DFT results

Compound, Space group, Method, Computed fundamental gap including spin–orbit effects [eV]
ScHfNi2, "Amm2, no. 38", r2SCAN meta-GGA, 0.00
Y3Te4, "C2/m, no. 12", r2SCAN+rVV10, 0.00
Y3Ir2Zn, P4/mmm, r2SCAN meta-GGA, 0.00
Zr2NbSn, P4/mmm, r2SCAN meta-GGA, 0.00
Sb11S18, P1, r2SCAN+rVV10, 0.00
Ta4MoS8, "P63/mmc, no. 194", r2SCAN meta-GGA, 0.00
Bi2InO5, "Pnma, no. 62", HSE06 hybrid DFT, 0.00
Ba5Cd2Sb5F, "Cmcm, no. 63", r2SCAN+rVV10, 0.00
BaCuSnAs2, "C2/m, no. 12", r2SCAN+rVV10, 0.00
LiPtCd2, Fm-3m, r2SCAN meta-GGA, 0.00
Ti4SnC3, "P63/mmc, no. 194", r2SCAN meta-GGA, 0.00
Bi2Sn3Te6, "R3m, no. 160", HSE06 hybrid DFT, 0.00
HgIn6Te4, "P-1, no. 2", HSE06 hybrid DFT, 0.00
Rh5SnP, "P4/mmm, no. 123", r2SCAN meta-GGA, 0.00
CaCeI4, "P2/m, no. 10", r2SCAN+rVV10, 0.00
CaLa2Bi2, P4/mbm, r2SCAN+rVV10, 0.00